Task: estimate the MACE-MPA-0 (machine-learned potential) result for AuGeTe4 in #12 (+2.4% equibiaxial strain in (010), other strain components zero) (remark: without LO-TO splitting).
Answer: highest-frequency Γ mode without LO–TO splitting 161 cm^-1

Task: estimate the PET-OMat-S (machine-learned potential) result for MgPt2In in #139.
Answer: elastic stiffness constant C44 67.91 GPa, Hill-averaged Poisson ratio 0.330, longitudinal sound velocity vl (polycrystalline) 3.966 km s⁻¹, S-wave velocity of the polycrystalline material 1.999 km s⁻¹ and Debye temperature ΘD from the average sound velocity 259.8 K

Q: What does r2SCAN give for MgInGaTe2S2 in #1?
A: The ΔHf is -0.82 eV atom⁻¹.

Task: estimate the PBEsol result for WAl in P4/mmm (remark: without LO-TO splitting).
Answer: highest-frequency Γ mode without LO–TO splitting 334 cm^-1

Q: What does GLLB-SC give for Cs2PdC2 in #164?
A: The theoretical direct gap Eg,dir is 3.730 eV.

Q: What does PBEsol give for Al6PAs4Sb in #156 (remark: without LO-TO splitting)?
A: The highest-frequency Γ mode without LO–TO splitting is 426 cm^-1.

Task: estimate the PBEsol result for Ba2AuO2Cl in #166.
Answer: ΔHf -2.12 eV atom⁻¹

Task: estimate the rev-vdW-DF2 result for TaNbCSe2 in #156 (remark: without LO-TO splitting).
Answer: highest-frequency Γ mode without LO–TO splitting 578 cm^-1

Q: What does HSE06 give for Y3IrNi2Al3 in #189?
A: The theoretical band gap is 0.00 eV.

Task: estimate the PET-MAD-S 1.6 (machine-learned potential) result for TiNbSiGe in #25 (remark: doubtful: it relaxed to a cell whose proportions differ from the given one's by over 8%; without LO-TO splitting).
Answer: highest-frequency Γ mode without LO–TO splitting 389 cm^-1

Q: What does r²SCAN+rVV10 give for HfPt4S10 in #12 (lattice fixed to that of HfSn4S10)?
A: The average distance from each atom to its closest neighbor is 2.431 angstrom and the Pt-site bond length averaged over the 6 nearest neighbours is 2.424 angstrom.

Q: What does r2SCAN give for CaPtGe in #44 (at a pressure of 4.5 GPa)?
A: The lattice parameter a is 4.297 angstrom, the b is 7.156 angstrom, the unit-cell edge length c is 7.389 angstrom, the calculated density is 8.999 g/cc, the average distance from each atom to its closest neighbor is 2.666 angstrom and the shortest Pt–neighbor distance in the first coordination shell is 2.505 angstrom.